First-principles data

Compound & Symmetry & Case & Theory & Remark & Result \\
\hline
AlSb & No. 216 & Zn on Al's site at the intrinsic stacking fault on (111), charge -1 & HSE06 on r²SCAN geometries (VASP) & not checked against measurements; uncertain by about 0.005 eV from the potential step across the fault & segregation energy (on the site nearest the fault plane, negative if bound, from the side of the polar fault on which the guest's energy is lower) 0.010 eV; segregation energy (on the lowest site near the fault, negative if bound, from the side of the polar fault on which the guest's energy is lower) 0.003 eV \\
the gas-phase reaction AlBrCl2 → AlCl2 + Br & - & - & ωB97M(2)//PBE0-D3(BJ) & not checked against measurements & reaction enthalpy at 298 K 412.4 kJ/mol \\
antiparallel bilayer PtSe$_2$ sliding from AbC AcB to AbC BaC stacking & - & at +4% biaxial strain, sites lettered from the bottom, anions in capitals & optB86b-vdW & not checked against measurements & lattice constant (fixed at the lone layer's with this strain) 3.858 Å; change in the electrostatic potential step (vacuum above minus below) -157.4 mV; switchable 2D polarization (half the magnitude of the change in the vertical dipole per area) 0.697 pC/m; 2D elastic constant C11 of one layer 63.9 N/m; 2D elastic constant C12 of one layer 11.0 N/m \\
clean tungsten (110) surface & - & reaction HfCp2Cl2 → Hf(C5H5)2Cl* + Cl* (HfCp2Cl2 = dichlorobis(cyclopentadienyl)hafnium) at a full inhibitor layer of (dimethylamino)trimethylsilane (bound by SiMe3(NMe2) → SiC5H14N* + ½ H2; 2.0 per nm²), 1.48 nm² cell, gas at 10 Pa & transition-state theory on r²SCAN+rVV10 & not checked against measurements; a product has no bond to the surface, and might desorb; its electronic state is in doubt; the inhibitors move aside, over an unknown barrier; the product can fall back, so it assumes a further step that takes 1 s; with estimated vibrations & log10 of the net rate per site in s⁻¹, ignoring competing reactions (150 °C) -12.6; log10 of the net rate per site in s⁻¹, ignoring competing reactions (250 °C) -13.0; log10 of the net rate per site in s⁻¹, ignoring competing reactions (350 °C) -13.3 \\